Crystal & Space group & System & Method & Remark & ω$_{max}$(Γ) [cm^-1] \\
\hline
orthorhombic ZnBiI & Cmcm, orthorhombic & - & DFT-LDA & without LO-TO splitting & 199 \\
Ge6SiC & P3m1 & - & r²SCAN & without LO-TO splitting & 645 \\
tetragonal TaNi$_6$Sn & P4/mmm, tetragonal & - & r²SCAN & without LO-TO splitting & 261 \\
trigonal ordered Ga$_{0.25}$Al$_{0.75}$As$_{0.75}$Sb$_{0.25}$ & P3m1, trigonal & -1.2% biaxial strain in the (0001) plane & HSE & without LO-TO splitting & 386 \\
tetragonal LiY$_2$AuO$_2$Te$_2$ & P$\bar{4}$m2, tetragonal & - & PET-OMat-S (machine-learned potential) & without LO-TO splitting & 460 \\
cubic SrAlF$_6$ & Fm$\bar{3}$m, cubic & - & HSE & without LO-TO splitting & 580 \\
tetragonal BeHg$_4$S$_5$ & I$\bar{4}$, tetragonal & - & HSE & without LO-TO splitting & 485 \\
orthorhombic ordered EuMgSi$_{0.5}$Ge$_{0.5}$ & Pmc2$_1$, orthorhombic & - & GGA-PBEsol & without LO-TO splitting & 286 \\
tetragonal Ba$_2$TlVO$_6$ & I4/m, tetragonal & on the lattice of Ba2TlNbO6 & GGA-PBEsol & without LO-TO splitting & 658 \\
cubic Au$_3$In & Pm$\bar{3}$m, cubic & - & PET-MAD-S 1.6 (machine-learned potential) & without LO-TO splitting & 127 \\
tetragonal Sc$_2$HfSnC & P4/mmm, tetragonal & - & HSE & without LO-TO splitting & 555 \\
trigonal In$_4$N$_3$As & P3m1, trigonal & - & r²SCAN & without LO-TO splitting & 540 \\
tetragonal ScNbAs & P4/nmm, tetragonal & - & GGA-PBEsol & without LO-TO splitting & 285 \\
rhombohedral Sc$_2$CF$_2$ & R$\bar{3}$m, rhombohedral & - & rVV10 & without LO-TO splitting & 651 \\
trigonal ordered Cs$_{1.5}$Rb$_{0.5}$NaAs & P3m1, trigonal & on the lattice of Cs3RbNa2P2 & r²SCAN & without LO-TO splitting & 167 \\
orthorhombic CoCuSn$_8$ & C222, orthorhombic & on the lattice of CuPtSn8 & r²SCAN & without LO-TO splitting & 177 \\